Computed values

Mg solute at a Σ7 (111) twist boundary in fcc Cu (solute on the most highly compressed Cu site, 1.16 nm² of boundary per solute atom) was studied in r2SCAN (remark: this method missed its lab check), where its segregation energy relative to a substitutional site in bulk Cu (negative = favorable segregation) equals 0.02 eV.
Within r2SCAN, gold at the coincidence-lattice interface of copper (111) with the tantalum-terminated (0001) face of WC-type TaN (most stable interstitial site that displaces no host atom, one solute atom per 0.66 nm², matched at 4:3 surface cells, rotated by 30°, TaN strained by -0.6% and -0.6%) (remark: not checked against measurements; an idealized interface, with no sites tried inside the TaN) is found to have a segregation energy relative to a substitutional site in bulk Cu (negative = favorable segregation) of 1.30 eV.
Within r2SCAN, Pd at the Cu(111)/C-terminated 3C-SiC(1̄1̄1̄) coincidence interface (areal solute density 1/0.72 nm⁻², commensurate 13:9 surface cells, θ = 13.9°, ε(SiC) = -1.4%, -1.4%) (remark: not checked against measurements; an idealized interface, with no sites tried inside the SiC) is found to have a solute segregation energy to the lowest-energy site from a substitutional site in bulk Cu (negative if bound) of 0.01 eV.